Calculated properties

Formula & Symmetry & System & Functional & Remark & Result \\
\hline
reaction SiH2I2* → SiH2I* + I* on Si-terminated tetragonal WSi2(112) precovered with 4.0 N(CH3)2 per nm² & - & slab cell with a surface area of 1.24 nm² & RPBE//rev-vdW-DF2 & the barrier may be too high, as the path starts above the reactants' lowest state; the saddle has no imaginary mode on a rigid slab; the layer rearranges into a higher form than its reference, and a lower one may exist; it binds differently on the clean surface & change in transition-state energy from the clean surface, with both energies relative to the gas 1.92 eV \\
reaction Cu(hfac)(vtms)* → Cu(hfac)* + vtms* on Al-terminated θ-CuAl2(001) precovered with 13.7 H per nm² & - & 1.83 nm² cell, hfac: hexafluoroacetylacetonate, vtms: vinyltrimethylsilane, SiC5H12 & harmonic transition-state theory on r2SCAN+rVV10//rev-vdW-DF2 & the same calculation in rev-vdW-DF2 missed its lab check on clean surfaces' barriers; the surface itself rearranges; the layer rearranges into a higher form than its reference, and a lower one may exist; it may split as it lands; the barrier may be far too high, as the path may not begin at the reactant's lowest pose; the saddle has no imaginary mode on a rigid slab; may include a further rebuilding of the surface; may be too fast, as any rise to the separated fragments isn't counted; further bonds break past the saddle & log10 of the forward rate constant in s⁻¹ at 200 °C -0.5; log10 of the forward rate constant in s⁻¹ at 300 °C 1.8; log10 of the forward rate constant in s⁻¹ at 400 °C 3.4 \\
clean Si0.5Ge0.5(001)-2×1 & - & band of the scissor of BH2 bonded to Si (one mode per cell) at the reacting site after the step BH3(g) → BH2* + H* (at the two atoms of one dimer (bare Si and bare Si)), 2.5 nm² cell & r2SCAN+rVV10 & not checked against measurements; the product may have lower forms & infrared band strength per cell for out-of-plane polarisation 12 km/mol \\
adsorbed manganese cluster of 3 atoms on clean MgO(100) & - & unreacted adsorbed state & r2SCAN+rVV10 & this method missed its lab check & ΔE(upright or heaped − flat-lying) 0.22 eV \\
Ti2AlN & P6_3/mmc & Mn_Ti & PBEsol on r2SCAN geometries & - & Mn site moment, m(Mn) 2.19 Bohr magnetons \\
4H-SiC (P63mc) with Bi on 1.56% of the C sites (7.6×10²⁰ cm⁻³) & - & periodic array of neutral dopants, site beside 4 Si (hexagonal), at the undoped r2SCAN lattice, site symmetry 3m, no spin-orbit coupling & DFT (r2SCAN) & not checked against measurements; another form is close in energy, and other methods may prefer it; one dopant per cell can't show mixed charge states & number of delocalised electrons contributed per dopant 1 \\
reaction Rh(Me-amd)(CO)2* → Rh(Me-amd)(CO)* + CO* on Rh(111) precovered with 10.2 Si per nm² & - & 1.57 nm² cell, Me-amd: N,N'-dimethylacetamidinate & r2SCAN+rVV10//rev-vdW-DF2 & the same calculation in rev-vdW-DF2 missed its lab check on clean surfaces' barriers; the barrier may be too high, as the path starts above the reactants' lowest state; the slab's lower magnetic state isn't used & transition-state energy referenced to the vapour-phase reactant -3.23 eV \\
H-decorated O vacancy near the interface of amorphous ZrO2 on amorphous Al2O3 & - & z = 0.6 Å into amorphous ZrO2, with z = 0 at interface 1 & hybrid DFT (HSE06) & one site in one model; the passivant doesn't stay bonded at the defect; its depth differs with its charge & total spin magnetization in charge state +2 1 Bohr magnetons; minimum bond length at the H atom (H–O bond), charge state +2 0.968 Å; IAO charge of the H atom, charge state +2 0.35 e; largest Hirshfeld-projected spin on any one atom, an Zr atom, charge state +2 0.56 Bohr magnetons \\
SiHF-Si + NH2O⁻ reaction in water (Si–Si cleavage, (100)-like edge of the H-capped Si10 cage) & - & 3 added explicit waters, c(etchant) = 1 mol/L, along the associative path & LC-ωPBE-D3(BJ)/SMD//B3LYP-D4 & this method missed its lab check; the change with temperature is unreliable; another path, with a much lower barrier, may be taken instead & per-bond log10 TST rate (rate in s⁻¹) for 1 M etchant at T = 80 °C 4.2 \\
2H-phase MoSe2 (P63/mmc) with 6.25% substitution of F for Se (dopant density 2.0×10²¹ cm⁻³) & - & bulk vdW solid, neutral dopant array, undoped-host lattice parameters from r2SCAN+rVV10, site point group m, SOC off & TASK on r2SCAN+rVV10 geometries & not checked against measurements; another form is close in energy, and other methods may prefer it & CBM weight on F 1.7 %; Ec(minority spin) − Ec(majority spin) -0.036 eV \\
Sn-for-W substitution in amorphous Ni55W45 & - & averaged over sites & RPBE on r2SCAN geometries & not checked against measurements; a learned potential made the glass; only 1 site gave a value & formation energy of the substitutional atom, bulk Sn and W references 0.63 eV \\
rutile SnO2 & P42/mnm & C on O's site, net spin 0 μB at charge +6 and 1 μB at charge +5 & DD-r2SCAN & it has rearranged away from the named sites; the same atoms are lower as another defect; one charge is never the lowest (negative U); an unsure charge correction; such values missed their lab check & vertical photoionisation energy for electron release from charge state +5 3.08 eV; vertical luminescence energy for valence-band hole capture, initial defect charge +5 0.91 eV \\